r2SCAN+rVV10 gives a Cl atom (bonded to 3 Pt of the surface; one of 2 alike) of the adsorbed product of the step SiH2Cl* → SiH2* + Cl* (earlier: SiH2Cl2 dissociates at its bond to Cl) on clean Pt(111) (surface coverage 0.94 nm⁻²) (remark: the program warned about the relaxation's electronic state; the product may have lower forms) a shortest Cl(adsorbate)–Pt(surface) bond length of 2.45 Å, a d_max(Cl–Pt_surf) of 2.56 Å and a vertical distance above the highest heavy atom of the adsorbate-free surface of 1.8 Å.